r²SCAN+U predicts that V4NaO9 in Pc (remark: the magnetic order is undecided) has a largest atom-resolved magnetic moment of 0.68 μB, a saturation magnetic polarisation Js of 0.07 T and a ferromagnetic stabilization energy relative to the lowest competing magnetic order of -7 meV per magnetic atom.